Calculated properties

[harmonic transition-state theory on RPBE//rev-vdW-DF2] dissociation of adsorbed CH2C(O)O into adsorbed CHC(O)O and H on Ru(10-15): log10 k_fwd (s⁻¹) at 200 °C = 4.0, log10 k_fwd (s⁻¹) at 300 °C = 5.6, log10 k_fwd (s⁻¹) at 400 °C = 6.7, log10 of the reverse reaction rate per site in s⁻¹ at unit coverages and 300 °C = 7.1
[harmonic transition-state theory on RPBE//rev-vdW-DF2] the reaction Mo(CH3C(CH2)(CH3)N)((CH3)3CN)(N(CH3)2)2* → Mo((CH3)3CN)(N(CH3)2)2* + CH3C(CH2)(CH3)N* on Mo(111) (remark: further bonds break past the saddle): log10 k_fwd (s⁻¹) at 200 °C = 12.3, log10 k_fwd (s⁻¹) at 300 °C = 12.4, log10 k_fwd (s⁻¹) at 400 °C = 12.5, log10 of the reverse reaction rate per site in s⁻¹ at unit coverages and 300 °C = -9.9